r²SCAN run on Ti3TaCo4 [R-3m] finished: optical absorption per unit volume of a small spherical particle in water between 400 and 700 nm = 8.1 μm²/μm³, optical absorption per unit volume of a small spherical particle in water between 700 and 1350 nm = 6.5 μm²/μm³